{"formula": "OH-terminated m-HfO2(001) (7.6 bridging OH nm⁻²)", "case": "C atom (in C5H7O2; bonded to H and 2 C) of reacted acetylacetone (enol) (split into C5H7O2 (on Hf) and H (on O)), coverage 0.95 per nm²", "xc": "r2SCAN on r2SCAN+rVV10 geometries", "remark": "other products may be lower", "ground-state partial charge on C from Bader analysis [e]": 0.07, "Bader charge of C with the core hole (hole charge included) [e]": -1.26, "increase in the adsorbate's Bader electron population with the core hole (an overestimate of the charge transfer)": 0.13}
{"formula": "clean (0001) surface of ruthenium", "case": "C atom (in C9H10O3Ru; bonded to O and Ru, and to 3 Ru of the surface) of reacted tricarbonyl(2,3-dimethylbutadiene)ruthenium (split into C8H10O2Ru (on Ru) and CO (on Ru)), coverage 0.99 per nm²", "xc": "r2SCAN on r2SCAN+rVV10 geometries", "remark": "other products may be lower", "ground-state partial charge on C from Bader analysis [e]": 0.46, "Bader charge of C with the core hole (hole charge included) [e]": -0.24, "increase in the adsorbate's Bader electron population with the core hole (an overestimate of the charge transfer)": 1.11}
{"formula": "amorphous SiO2 with 4.1 OH per nm²", "case": "C atom (in a molecule with no bond to the surface; bonded to H, 2 C and Ru; one of 5 alike) of intact adsorbed (2,4-dimethylpentadienyl)(ethylcyclopentadienyl)ruthenium, coverage 0.69 per nm²", "xc": "r2SCAN on r2SCAN+rVV10 geometries", "remark": "one small patch, and a learned potential made the glass; the surface is metastable, as it has a lower form", "ground-state partial charge on C from Bader analysis [e]": -0.05, "Bader charge of C with the core hole (hole charge included) [e]": -1.25, "increase in the adsorbate's Bader electron population with the core hole (an overestimate of the charge transfer)": 0.06, "range of initial-state C 1s core-level shifts among like atoms (max − min) [eV]": 0.19}
{"formula": "clean RuAl(110) slab", "case": "C atom (bonded to 3 H and Al) of intact adsorbed AlMe2Cl, coverage 1.00 per nm²", "xc": "r2SCAN on r2SCAN+rVV10 geometries", "remark": "at best metastable, as a reacted form is lower", "ground-state partial charge on C from Bader analysis [e]": -0.73, "Bader charge of C with the core hole (hole charge included) [e]": -1.37, "increase in the adsorbate's Bader electron population with the core hole (an overestimate of the charge transfer)": 0.56}
{"formula": "clean (110) surface of tungsten", "case": "C atom (bonded to O and Ru, and to 3 W of the surface; one of 3 alike) of intact adsorbed tricarbonyl(2,3-dimethylbutadiene)ruthenium, coverage 0.88 per nm²", "xc": "r2SCAN on r2SCAN+rVV10 geometries", "remark": "at best metastable, as a reacted form is lower", "ground-state partial charge on C from Bader analysis [e]": -0.21, "Bader charge of C with the core hole (hole charge included) [e]": -0.72, "increase in the adsorbate's Bader electron population with the core hole (an overestimate of the charge transfer)": 1.02, "range of initial-state C 1s core-level shifts among like atoms (max − min) [eV]": 0.09}
{"formula": "bare alpha-Al2O3 (0001)", "case": "C atom (bonded to 3 F and C; one of 2 alike) of intact adsorbed hexafluoroacetylacetone (enol), coverage 0.73 per nm²", "xc": "r2SCAN on r2SCAN+rVV10 geometries", "remark": "at best metastable, as a reacted form is lower; a bond of the surface opens; less sure, as electrons probably drifted into a level that the hole pulls down", "Bader charge of C with the core hole (hole charge included) [e]": 0.91, "increase in the adsorbate's Bader electron population with the core hole (an overestimate of the charge transfer)": 0.23}
{"formula": "clean (110) surface of molybdenum", "case": "C atom (bonded to H, 2 C and Hf; one of 5 alike) of intact adsorbed HfCp(NMe2)3, coverage 0.89 per nm²", "xc": "r2SCAN on r2SCAN+rVV10 geometries", "ground-state partial charge on C from Bader analysis [e]": -0.17, "range of initial-state C 1s core-level shifts among like atoms (max − min) [eV]": 0.12}
{"formula": "clean (111) surface of iridium", "case": "C atom (bonded to 3 H and Pt; C-Pt 2.05 Å) of intact adsorbed Pt(MeCp)Me3, coverage 0.98 per nm²", "xc": "r2SCAN on r2SCAN+rVV10 geometries", "ground-state partial charge on C from Bader analysis [e]": -0.13}
{"formula": "4H-SiC", "case": "vacant C site neighboring a B-for-C substitution, 4H polytype, charge +1, on the C site with 4 Si at 1.89 Å, atom: C with 4 Si at 1.84 to 1.93 Å, 3.1 Å from the defect", "xc": "r2SCAN", "ground-state q_Bader(C) [e]": -2.71, "change in C Bader charge relative to the perfect crystal [e]": 0.02}
{"formula": "unpassivated silicon (100) in the p(2×2) tilted-dimer structure", "case": "C atom (bonded to 2 H, C and S) of intact adsorbed EtSH, coverage 0.85 per nm²", "xc": "r2SCAN on r2SCAN+rVV10 geometries", "remark": "at best metastable, as a reacted form is lower", "ground-state partial charge on C from Bader analysis [e]": -0.11}
{"formula": "(0001) surface of β-Si3N4 with NH2 and NH coverages of 6.0 and 6.0 nm⁻²", "case": "C atom (in C7H14HfN3; bonded to H, 2 C and Hf; one of 5 alike) of the adsorbed product of the step N-Hf(C5H5)(NMe2)2* + N2H4 → N-Hf(C5H5)(NMe2)(NHNH2)* + HNMe2 (earlier: HfCp(NMe2)3 binds at N-H and loses NMe2 as HNMe2), coverage 0.67 per nm²", "xc": "r2SCAN on r2SCAN+rVV10 geometries", "remark": "the product may have lower forms", "ground-state partial charge on C from Bader analysis [e]": -0.15, "Bader charge of C with the core hole (hole charge included) [e]": -1.26, "increase in the adsorbate's Bader electron population with the core hole (an overestimate of the charge transfer)": 0.14, "range of initial-state C 1s core-level shifts among like atoms (max − min) [eV]": 0.13}